First-principles data

Formula, Symmetry, Functional, dE_g/dP [meV/GPa], Calculated volume deformation potential of the band gap a_V [eV], Calculated logarithmic volume derivative of the minimum direct bandgap [eV], K [GPa]
Tl2O, R-3m, r2SCAN+rVV10, -84.3, 2.30, 1.64, 27.3